DFT results

Hg2Cu4SiGeS8 in Pm was studied in LDA, where its energy of mixing from Cu2HgSiS4 and Cu2HgGeS4 in the Pmn21 structure equals 1.013 meV/atom.